| crystal | symmetry | case | method | remark | energy of formation [eV] |
|---|---|---|---|---|---|
| Ti<sub>2</sub>FeAl<sub>3</sub> | P6<sub>3</sub>/mmc | neutral Al-site vacancy (V<sub>Al</sub>), 36-atom supercell, elemental reference states | SOGGA | doubtful: it includes the strain energy of another functional's geometry | 2.7 |
| NbW2ReSe8 | Imm2 | neutral F interstitial (F(i)), 24-site supercell, all Δμ = 0 relative to the elemental phases | rVV10 | - | -0.4 |
| BaCu<sub>2</sub>GeS<sub>4</sub> | P3<sub>1</sub>21 | neutral Cu-site vacancy (V<sub>Cu</sub>), 24-atom supercell, elemental reference states | r2SCAN meta-GGA | - | 0.8 |
| YAuSi | P6<sub>3</sub>mc | neutral Y-site vacancy (V<sub>Y</sub>), 24-atom supercell, elemental reference states | r2SCAN meta-GGA | - | 4.3 |
| TiMo<sub>2</sub>Si<sub>2</sub>C<sub>5</sub> | R3m | neutral Mo-site vacancy (V<sub>Mo</sub>) (site 2 of 2), 40-atom supercell, elemental reference states | HSE06 hybrid DFT | doubtful: it includes the strain energy of another functional's geometry | 2.7 |
| Ag<sub>3</sub>GeS<sub>4</sub> | I-42m | neutral He interstitial (He<sub>i</sub>), 32-atom supercell, elemental reference states | mBEEF | doubtful: it includes the strain energy of another functional's geometry | 0.7 |
| SrCu<sub>3</sub> | C2/m | neutral Cu-site vacancy (V<sub>Cu</sub>) (site 4 of 4), 36-atom host supercell, Sr-rich regime | HSE06 hybrid DFT | doubtful: it includes the strain energy of another functional's geometry | 0.8 |
| TiTa<sub>2</sub>AlC<sub>2</sub> | P6<sub>3</sub>/mmc | neutral Ta-site vacancy (V<sub>Ta</sub>), 48-atom supercell, elemental reference states | GAM | doubtful: it includes the strain energy of another functional's geometry | 5.0 |
| Hf3ZrO8 | Amm2 | neutral O vacancy (site 5 of 6), 24-atom cell, from the pure elements | DFT (PBEsol) | - | 6.2 |
| Hf<sub>6</sub>TiC<sub>5</sub>N<sub>2</sub> | Cm | neutral N-site vacancy (V<sub>N</sub>) (next to 6 Hf), 42-atom supercell, elemental reference states | DFT (PBEsol) | - | 3.3 |
| langasite-type Pb<sub>3</sub>Mn<sub>3</sub>P<sub>2</sub>TeO<sub>14</sub> | - | neutral antisite Te on the Pb sublattice (Te<sub>Pb</sub>), 46-atom supercell, elemental reference states | HSE06 hybrid DFT | not the ground state | 2.7 |
| Ta6NbN7 | Amm2 | neutral N interstitial, 28-atom cell, from the pure elements | HSE06 hybrid DFT | doubtful: it includes the strain energy of another functional's geometry | 5.7 |